Calculated properties

rhombohedral NbTa$_{2}$VC$_{3}$ (R3m) was studied in PET-OMat-S (machine-learned potential), where its formation energy from the elements equals -0.56 eV/atom.
monoclinic LiTaI$_{6}$ (C2/m) was studied in rev-vdW-DF2, where its formation energy from the elements equals -0.93 eV/atom.
Within MACE-MPA-0 (machine-learned potential), trigonal TaVN$_{2}$ (P$\bar{3}$m1) is found to have a formation energy from the elements of -0.96 eV/atom.
monoclinic Y$_{4}$Ru$_{4}$Ga (C2/m) was studied in DFT-r2SCAN, where its formation energy from the elements equals -0.42 eV/atom.
Within DFT-r2SCAN, hexagonal MgZrPd$_{2}$ (P6$_{3}$/mmc) is found to have a formation energy from the elements of -0.67 eV/atom.
orthorhombic Ca$_{2}$Rh$_{2}$Zn (Immm) was studied in MACE-MPA-0 (machine-learned potential), where its formation energy from the elements equals -0.49 eV/atom.
Within MS2, tetragonal SrPdSe (I4$_{1}$md) is found to have a formation energy from the elements of -1.19 eV/atom.
Sc5PdGa4 (P4/mmm) was studied in vdW-DF2, where its formation energy from the elements equals -0.57 eV/atom.
tetragonal MnPt$_{5}$Sb (P4/mmm) was studied in MACE-MPA-0 (machine-learned potential), where its formation energy from the elements equals -0.34 eV/atom.
Within DFT-r2SCAN, tetragonal BaCaTa$_{2}$O$_{6}$ (P4/mmm) is found to have a formation energy from the elements of -3.11 eV/atom.
Within MS1, zincblende magnesium sulphide is found to have a formation energy from the elements of -1.57 eV/atom. In experiments on MgS (rock-salt, Fm-3m), the formation enthalpy is -351 kJ/mol (298 K).
monoclinic LuHfTi$_{2}$N$_{4}$ (P2/m) was studied in WC (remark: doubtful: it includes the strain energy of another functional's geometry), where its formation energy from the elements equals -2.13 eV/atom.